Calculated properties

LuFe2O4 in #12 by r2SCAN+U → plasma frequency 1.85 eV, rms Fermi velocity ⟨v_F²⟩^(1/2) 3.34 ×10⁵ m/s, figure of merit ρ_0λ 47.8 ×10⁻¹⁶ Ω m², ω_p,min 0.03 eV, maximum plasma frequency 3.18 eV, best-axis ρλ 16.3 ×10⁻¹⁶ Ω m²
TiRh4Al5 in #123 by r²SCAN → plasma frequency 2.98 eV, rms Fermi velocity ⟨v_F²⟩^(1/2) 4.36 ×10⁵ m/s, figure of merit ρ_0λ 26.4 ×10⁻¹⁶ Ω m², ω_p,min 2.76 eV, maximum plasma frequency 3.09 eV, best-axis ρλ 24.3 ×10⁻¹⁶ Ω m²
MgZnGa in #187 by r²SCAN → plasma frequency 8.32 eV, rms Fermi velocity ⟨v_F²⟩^(1/2) 12.8 ×10⁵ m/s, figure of merit ρ_0λ 9.62 ×10⁻¹⁶ Ω m², ω_p,min 6.91 eV, maximum plasma frequency 10.58 eV, best-axis ρλ 6.76 ×10⁻¹⁶ Ω m²
Hf4RhGa3 in #25 by r²SCAN → plasma frequency 3.45 eV, rms Fermi velocity ⟨v_F²⟩^(1/2) 4.06 ×10⁵ m/s, figure of merit ρ_0λ 17.5 ×10⁻¹⁶ Ω m², ω_p,min 2.14 eV, maximum plasma frequency 4.11 eV, best-axis ρλ 12.8 ×10⁻¹⁶ Ω m²
Ba3Pt4In2Ga2 in #164 by r²SCAN → plasma frequency 4.05 eV, rms Fermi velocity ⟨v_F²⟩^(1/2) 5.76 ×10⁵ m/s, figure of merit ρ_0λ 19.0 ×10⁻¹⁶ Ω m², ω_p,min 3.26 eV, maximum plasma frequency 4.39 eV, best-axis ρλ 15.7 ×10⁻¹⁶ Ω m²
Y6Bi2As3Te in #12 by r2SCAN+rVV10 → plasma frequency 2.99 eV, rms Fermi velocity ⟨v_F²⟩^(1/2) 6.82 ×10⁵ m/s, figure of merit ρ_0λ 38.1 ×10⁻¹⁶ Ω m², ω_p,min 2.72 eV, maximum plasma frequency 3.19 eV, best-axis ρλ 33.6 ×10⁻¹⁶ Ω m²
Mg4In3 in Immm by r²SCAN → plasma frequency 8.03 eV, rms Fermi velocity ⟨v_F²⟩^(1/2) 12.4 ×10⁵ m/s, figure of merit ρ_0λ 10.0 ×10⁻¹⁶ Ω m², ω_p,min 7.49 eV, maximum plasma frequency 8.53 eV, best-axis ρλ 9.38 ×10⁻¹⁶ Ω m²
Ba2Pt3CuSb4 in #115 by r²SCAN → plasma frequency 3.83 eV, rms Fermi velocity ⟨v_F²⟩^(1/2) 5.16 ×10⁵ m/s, figure of merit ρ_0λ 19.8 ×10⁻¹⁶ Ω m², ω_p,min 2.45 eV, maximum plasma frequency 4.35 eV, best-axis ρλ 15.4 ×10⁻¹⁶ Ω m²
D03 Fe3Ga in #225 by r²SCAN → plasma frequency 6.46 eV, rms Fermi velocity ⟨v_F²⟩^(1/2) 3.80 ×10⁵ m/s, figure of merit ρ_0λ 7.46 ×10⁻¹⁶ Ω m², spin polarisation of the current 80 %
Ba2In15Sn2 in #166 by r²SCAN → plasma frequency 3.97 eV, rms Fermi velocity ⟨v_F²⟩^(1/2) 6.75 ×10⁵ m/s, figure of merit ρ_0λ 22.5 ×10⁻¹⁶ Ω m², ω_p,min 3.94 eV, maximum plasma frequency 4.04 eV, best-axis ρλ 22.3 ×10⁻¹⁶ Ω m²
Co5InAl4 in P4/mmm by r²SCAN → plasma frequency 3.37 eV, rms Fermi velocity ⟨v_F²⟩^(1/2) 4.55 ×10⁵ m/s, figure of merit ρ_0λ 21.2 ×10⁻¹⁶ Ω m², ω_p,min 3.02 eV, maximum plasma frequency 3.52 eV, best-axis ρλ 18.9 ×10⁻¹⁶ Ω m²
CaIr2Al10 in #63 by r²SCAN → plasma frequency 2.58 eV, rms Fermi velocity ⟨v_F²⟩^(1/2) 5.32 ×10⁵ m/s, figure of merit ρ_0λ 41.7 ×10⁻¹⁶ Ω m², ω_p,min 2.35 eV, maximum plasma frequency 2.77 eV, best-axis ρλ 37.4 ×10⁻¹⁶ Ω m²
Mg2RhSi2 in #127 by r²SCAN → plasma frequency 3.94 eV, rms Fermi velocity ⟨v_F²⟩^(1/2) 7.55 ×10⁵ m/s, figure of merit ρ_0λ 24.4 ×10⁻¹⁶ Ω m², ω_p,min 3.39 eV, maximum plasma frequency 4.87 eV, best-axis ρλ 16.7 ×10⁻¹⁶ Ω m²
Hf4PdZn in #65 by r²SCAN → plasma frequency 2.92 eV, rms Fermi velocity ⟨v_F²⟩^(1/2) 3.94 ×10⁵ m/s, figure of merit ρ_0λ 25.5 ×10⁻¹⁶ Ω m², ω_p,min 2.86 eV, maximum plasma frequency 2.98 eV, best-axis ρλ 24.0 ×10⁻¹⁶ Ω m²
Ca3Pd2In9 in Immm by r²SCAN → plasma frequency 3.89 eV, rms Fermi velocity ⟨v_F²⟩^(1/2) 7.00 ×10⁵ m/s, figure of merit ρ_0λ 23.7 ×10⁻¹⁶ Ω m², ω_p,min 3.41 eV, maximum plasma frequency 4.17 eV, best-axis ρλ 20.7 ×10⁻¹⁶ Ω m²
Mg2ZrAg in #123 by r²SCAN → plasma frequency 3.98 eV, rms Fermi velocity ⟨v_F²⟩^(1/2) 5.23 ×10⁵ m/s, figure of merit ρ_0λ 17.4 ×10⁻¹⁶ Ω m², ω_p,min 3.36 eV, maximum plasma frequency 4.25 eV, best-axis ρλ 15.5 ×10⁻¹⁶ Ω m²
Sr3Al2Ge3 in #63 by r²SCAN → plasma frequency 1.01 eV, rms Fermi velocity ⟨v_F²⟩^(1/2) 3.36 ×10⁵ m/s, figure of merit ρ_0λ 172 ×10⁻¹⁶ Ω m², ω_p,min 0.76 eV, maximum plasma frequency 1.37 eV, best-axis ρλ 99.0 ×10⁻¹⁶ Ω m²
Mn2TaSe6 in #12 by r2SCAN+rVV10 → plasma frequency 2.33 eV, rms Fermi velocity ⟨v_F²⟩^(1/2) 3.56 ×10⁵ m/s, figure of merit ρ_0λ 35.8 ×10⁻¹⁶ Ω m², ω_p,min 1.54 eV, maximum plasma frequency 3.27 eV, best-axis ρλ 21.5 ×10⁻¹⁶ Ω m²
Ta2Fe5SiB2 in #127 by r²SCAN → plasma frequency 1.91 eV, rms Fermi velocity ⟨v_F²⟩^(1/2) 2.24 ×10⁵ m/s, figure of merit ρ_0λ 33.7 ×10⁻¹⁶ Ω m², ω_p,min 1.13 eV, maximum plasma frequency 2.90 eV, best-axis ρλ 16.6 ×10⁻¹⁶ Ω m²
Pd3Cu2B in Cmmm by r²SCAN → plasma frequency 5.52 eV, rms Fermi velocity ⟨v_F²⟩^(1/2) 6.75 ×10⁵ m/s, figure of merit ρ_0λ 11.4 ×10⁻¹⁶ Ω m², ω_p,min 5.32 eV, maximum plasma frequency 5.68 eV, best-axis ρλ 9.82 ×10⁻¹⁶ Ω m²
Y2PdGe3 in P6/mmm by r²SCAN → plasma frequency 3.28 eV, rms Fermi velocity ⟨v_F²⟩^(1/2) 5.10 ×10⁵ m/s, figure of merit ρ_0λ 24.5 ×10⁻¹⁶ Ω m², ω_p,min 3.28 eV, maximum plasma frequency 3.29 eV, best-axis ρλ 23.8 ×10⁻¹⁶ Ω m²
Ni2IrGa in #123 by r²SCAN → plasma frequency 5.20 eV, rms Fermi velocity ⟨v_F²⟩^(1/2) 4.32 ×10⁵ m/s, figure of merit ρ_0λ 8.56 ×10⁻¹⁶ Ω m², ω_p,min 5.12 eV, maximum plasma frequency 5.24 eV, best-axis ρλ 8.55 ×10⁻¹⁶ Ω m²
Ca4Ni3C5 in #12 by r²SCAN → plasma frequency 1.64 eV, rms Fermi velocity ⟨v_F²⟩^(1/2) 2.70 ×10⁵ m/s, figure of merit ρ_0λ 55.5 ×10⁻¹⁶ Ω m², ω_p,min 0.97 eV, maximum plasma frequency 2.15 eV, best-axis ρλ 38.1 ×10⁻¹⁶ Ω m²
HfZr3C2Sb2 in #156 by r²SCAN → plasma frequency 4.85 eV, rms Fermi velocity ⟨v_F²⟩^(1/2) 5.84 ×10⁵ m/s, figure of merit ρ_0λ 12.7 ×10⁻¹⁶ Ω m², ω_p,min 3.76 eV, maximum plasma frequency 5.31 eV, best-axis ρλ 10.6 ×10⁻¹⁶ Ω m²